We ran TPSS on O8Ti3V (Cmmm) (under biaxial strain of +2.4% in the (001) plane) and found that its magnetization M is 0.08 μB/atom. We ran DFT (PBE) on CV3Zr3 (Fd-3m) and found that its magnetization M is 0.00 μB/atom.